Compound, Symmetry, System, Theory, Remark, "Vacancy–solute binding energy, positive for attraction [eV]"
tantalum carbide, Fm-3m, "cobalt diffusing by the vacancy mechanism, substituting for C, as a complex with a vacant C site", PBEsol on r2SCAN geometries, not checked against measurements, 0.08
nickel monosilicide, Pnma, "tin diffusing by the vacancy mechanism, at a Si lattice site with a paired Si vacancy, cell axes ordered b < a < c", RPBE on r2SCAN geometries, not checked against measurements, 0.34
titanium disilicide, Fddd, "cobalt diffusing by the vacancy mechanism, substituting for Ti, as a complex with a vacant Ti site, axes ordered a < b < c", r²SCAN, not checked against measurements; a structure wasn't relaxed in its final electronic state, 0.47
cobalt disilicide, Fm-3m, "sodium diffusing by the vacancy mechanism, substituting for Si, as a complex with a vacant Si site", optB86b-vdW on r2SCAN geometries, not checked against measurements; the host rearranges differently round the pair and the lone vacancy, 1.80
titanium carbide, Fm-3m, "tungsten diffusing by the vacancy mechanism, substituting for Ti, as a complex with a vacant Ti site", RPBE on r2SCAN geometries, "not checked against measurements; a lower, disordered structure isn't counted", -0.14
tantalum disilicide, P6_222, "nickel diffusing by the vacancy mechanism, substituting for Ta, as a complex with a vacant Ta site", r²SCAN, not checked against measurements, 0.10
copper dialuminide, I4/mcm, "chromium diffusing by the vacancy mechanism, substituting for Al, as a complex with a vacant Al site", optB86b-vdW on r2SCAN geometries, not checked against measurements, 0.36
nickel monoaluminide, Pm-3m, "rhodium diffusing by the vacancy mechanism, substituting for Al, as a complex with a vacant Al site", RPBE on r2SCAN geometries, "not checked against measurements; a lower, disordered structure isn't counted", 0.33
ZrN, Fm-3m, "Li migration by the vacancy mechanism, on Zr's site, paired with a vacancy of Zr", optB86b-vdW on r2SCAN geometries, not checked against measurements, 0.00
titanium silicon carbide, P6_3/mmc, "ruthenium diffusing by the vacancy mechanism, substituting for Si, as a complex with a vacant Si site", PBEsol on r2SCAN geometries, not checked against measurements, 0.06
scandium trialuminide, Pm-3m, "sodium diffusing by the vacancy mechanism, substituting for Al, as a complex with a vacant Al site", PBEsol on r2SCAN geometries, not checked against measurements, 0.04
Ti2AlC, P6_3/mmc, "molybdenum diffusing by the vacancy mechanism, substituting for Al, as a complex with a vacant Al site", RPBE on r2SCAN geometries, not checked against measurements, 0.11